Computed values

Compound & Case & Theory & Remark & Result \\
\hline
unsupported (110) nanosheet comprising 8 cationic layers of orthorhombic Pca21-Hf$_{0.5}$Zr$_{0.5}$O$_{2}$ & polar c axis, alternating Hf and Zr planes, under +3% biaxial strain, clean surfaces & r²SCAN+rVV10 & not checked against measurements & cation interlayer distance d_1,2, counted from the surface and averaged over the two sides of the slab 1.205 Å; cation interlayer distance d_2,3, counted from the surface and averaged over the two sides of the slab 2.248 Å; cation interlayer distance d_3,4, counted from the surface and averaged over the two sides of the slab 1.410 Å; cation interlayer distance d_4,5, counted from the surface and averaged over the two sides of the slab 2.143 Å \\
Sb + Ba system (two neutral atoms in free space) & state: lowest found, ratio: interaction energy / unscreened nuclear repulsion energy & scalar-relativistic r²SCAN & not checked against measurements & screening function at r = 2.4 Å -1.53e-05; screening function at r = 2.6 Å -8.77e-05 \\
a single W adatom on W(110) with Al in a quarter of its top layer & - & r²SCAN+rVV10 & not checked against measurements; the added element's arrangement is assumed & adatom migration barrier for hopping in the most favourable direction 1.799 eV \\
the transition state of the gas-phase protolysis Zn(CH3)2 + HCOOH → Zn(HCOO)(CH3) + CH4 & singlet path & ωB97X-D3(BJ) & - & length of the forming H–C bond 1.46 Å; Mayer bond order of the incipient H···C bond 0.41 \\